Calculated properties

1. orthorhombic Bi2Mg8O11 (Aem2): r2SCAN+U volume 11.2 Å³/atom